| Crystal | Case | Method | Remark | Result |
|---|---|---|---|---|
| HCOOH* → COOH* + H* on Ru(0001) precovered with 11.8 F/nm² | in-plane cell area 1.02 nm² | r2SCAN+rVV10//rev-vdW-DF2 | the same calculation in rev-vdW-DF2 missed its lab check on clean surfaces' barriers; any barrier to entering the layer is left out | Ea,app (from the gas-phase reactant) 0.00 eV |
| amorphous Ga-Zn-O with Ga:Zn = 5:1 | Zn atom (bonded to 4 O at 1.92 to 1.95 Å), pristine structure from quench run 8 | LAK on r2SCAN geometries | such values missed their lab check; a learned potential made the glass | ⁶⁷Zn quadrupolar coupling constant C_Q 13.3 MHz |
| HfO2-on-GaN heterostructure with (0001) substrate orientation | N atom (bonded to 1 O at 1.48 Å and 3 Ga at 1.95 to 1.99 Å; 0.0 Å from the defect's centre; 0.9 Å into the GaN from the interface at the N face (000-1) of GaN) at an N dangling bond (backed by three Ga) (charge +1; 0.9 Å into the GaN from the interface at the N face (000-1) of GaN) in a stack | PBEsol ΔSCF on HSE06 geometries | atoms' shifts narrowly missed their lab check; one small model of the interface; the defect has rebonded away from its first site | N 1s core-level shift (CLS) referenced to the same atom in the defect-free cell 1.38 eV; N 1s binding-energy shift excluding final-state screening, vs. the same atom with no defect 1.75 eV; ΔEB^final(N 1s), screening term only, vs. the same atom without the defect -0.37 eV |
| clean Mo(110) + 10.7 N/nm² | recoil ejection of N from the surface, PKA: N with 3 N–Mo bonds to the surface, depth from topmost atom: 0.33 Å, direction: outward normal, cell: 0.84 nm², temperature: 0 K | DFT-r2SCAN | - | mean nitrogen-molybdenum bond length to the surface before the kick 1.98 angstrom; QTAIM charge of the kicked N atom prior to the kick -1.12 e; pre-recoil average Bader net charge of the molybdenum atoms bonded to it 0.90 e |
| glassy SiO_x at x = 1.75 (Si40O70 structural model) | reaction Si-Si + NH3 → Si-NH2 + H-Si of one molecule with one Si-Si bond, representative site, bond length 2.31 Å, first shell of attacked Si: 3 O + 1 Si, first shell of leaving Si: 3 O + 1 Si at 104°, 112°, 113° to the bond | r2SCAN+rVV10 | barely checked against measurements; the glass is a bond-switching model; other bonds change too; probably about 0.2 eV too low, to judge by coupled cluster on molecules | transition state energy ETS (referenced to the free gas and pristine glass) 3.28 eV |
| m-phase Hf0.5Zr0.5O2 (P21/c) containing magnesium at 3.12% and tantalum at 6.25% of all cations | stress-free, Zr15Hf14Ta2MgO64 SQS supercell, one configuration | DFT-r2SCAN | not checked against measurements | energy relative to the polar orthorhombic Pca2_1 phase -54.6 meV per formula unit |
| diffusion of the interstitial O along the coincidence interface of Pnma NiSi(010) with two sheets of graphene | supercell with 4:21 surface unit cells, rotation angle 12.6°, in-plane strains in graphene of 2.4% and 1% | rev-vdW-DF2 | the same calculation in r2SCAN missed its lab check; an idealized interface; some host atoms leave their sites in the lowest form | segregation energy referenced to the identical defect in bulk NiSi (negative values favor segregation) -3.28 eV |
| inward migration of nitrogen at the aluminum-terminated θ-CuAl2(001) surface | 9.6 nitrogen adatoms per square nanometer (7 per cell), all left on the surface but the most weakly bound, which moves from its best buried site no deeper than 2.15 Å to its best site 2.15 to 5 Å deep | rev-vdW-DF2 | not checked against measurements; the layer reconstructs the surface, and other reconstructions may be lower; a whole plane shifted sideways, so it may depend on the slab's size; metastable, as a structure with another adatom moved lies lower; the saddle leads to a state with another adatom moved; not the effective barrier, as the route passes a lower minimum that would trap the atom | saddle-point energy relative to the initial site, ZPE not included 1.39 eV |
| reaction Rh(EtCp)(cod)* → Rh(cod)* + (EtCp)* on Rh(111) precovered with 1.3 (EtCp) per nm² | 1.57 nm² cell, cod: 1,5-cyclooctadiene | optB88-vdW//rev-vdW-DF2 | the same calculation in rev-vdW-DF2 missed its lab check on clean surfaces' barriers; the path may rise further; any barrier to entering the layer is left out; only an estimate, as no saddle converged | Ea,app (from the gas-phase reactant) -0.49 eV |
| α-cristobalite SiO2(101) surface with 4.9 single silanol groups per nm² | band of the C-O stretch of CO bonded to Ru (the lower in wavenumber of 2 such; one mode per cell) at the reacting site before the step O-Ru(C5H5)(CO)2* + H2O → O-Ru(OH)(CO)2* + CpH (earlier: RuCpEt(CO)2 binds at O-H and loses Et as C2H6), in-plane cell area of 1.6 nm² | DFT-PBEsol | not checked against measurements | IIR per cell (E ⊥ surface) 40 km/mol |
| amorphous Ga-Zn-O with Ga:Zn = 1:2 | O atom (neighbours Ga at 1.87 Å (which has 4 O), Zn at 1.95 Å (4 O), Zn at 2.01 Å (4 O), Zn at 2.05 Å (4 O)), defect-free, melt-quenched sample 1, broadened by 1 eV, energy scale aligned to the experimental peak of ZnO | LAK with a full core hole on r2SCAN geometries | such values missed their lab check; a learned potential made the glass | X-ray absorption onset E_onset at the O K edge (0.25 Mb criterion) 532.76 eV; O K-edge XAS centroid (528–548 eV) 538.50 eV; O K-edge XAS peak position (1st of 2 peaks) 537.4 eV; energy of the 2nd of 2 maxima in the oxygen K-edge X-ray absorption spectrum 542.1 eV |
| hydroxyl-covered monoclinic HfO2(001) with a bridging OH density of 7.6 × 10¹⁴ cm⁻² | S atom (bonded to 2 H, and to Hf of the surface; donating 2 H bonds to O) of intact adsorbed H2S, surface concentration Γ = 0.95 nm⁻² | PBEsol ΔSCF on r2SCAN+rVV10 geometries | its lab check passed, but had no case like this | BE(S 2p3/2) relative to E_vac of the surface prior to adsorption (single-line experimental calibration) 168.72 eV |
| cubic CdTe | H–H complex (H_i–H_i), charge 0, D2d symmetry, atom: one of the defect's two H, with 1 H as neighbours | DFT-r2SCAN | - | Einstein frequency along the stiffest axis (all other atoms fixed) 3019 cm⁻¹; ν̃_E (intermediate-stiffness axis, all other atoms fixed) 436 cm⁻¹; Einstein wavenumber along the softest principal axis (all other atoms fixed) 269 cm⁻¹ |
| non-crystalline In–Ga–Zn oxide with [In]:[Ga]:[Zn] = 3:1:1 | H atom (neighbours In at 1.80 Å (which has 5 O), In at 2.18 Å (5 O); nearest O at 2.56 and 2.65 Å) at interstitial H (charge -1; as H on metal; nearest metals In at 1.8 Å, In at 2.2 Å, In at 2.8 Å, Ga at 3.6 Å and In at 3.6 Å) | DFT-r2SCAN | such values missed their lab check, which had only other elements; a learned potential made the glass; the structure isn't a minimum in HSE06; usually not the lowest form at this charge; includes a lasting rearrangement of the glass | quadrupolar coupling C_Q(²H) 0.046 MHz; η (EFG) 0.60 |
| reaction Ir(EtCp)(cod)* → Ir(EtCp)* + cod* on Ir(111) precovered with 5.6 NH per nm² | 1.61 nm² cell, cod: 1,5-cyclooctadiene | harmonic transition-state theory on RPBE//rev-vdW-DF2 | the layer has a lower arrangement that the search missed; the search may have missed a lower arrangement of the layer; the path may rise further; only an estimate, as no saddle converged; may be too fast, as any rise to the separated fragments isn't counted; DFT didn't follow the whole path; the reactant is unbound in this method, so this means little | log10 k_fwd (s⁻¹) at 200 °C -11.3; log10 k_fwd (s⁻¹) at 300 °C -7.0; log10 k_fwd (s⁻¹) at 400 °C -3.9 |
| vitreous ZrO2 | one triplet O2 molecule, single-cell bottleneck, center-to-nearest-atom distance 1.53 Å in the pristine glass, closest approach 2.12 Å between O and Zr | r2SCAN+rVV10 | not checked against measurements; a learned potential made the glass; bonds of the glass change; the search can miss sites where the gas takes an electron or reacts; for the intact gas, which may also react with the glass; the gas reacts beyond the saddle; a lower path may be missing | energy barrier for permeation from the gas phase to the highest saddle point on the most favourable path through the glass 4.20 eV; zero-point energy correction to the permeation barrier 0.07 eV |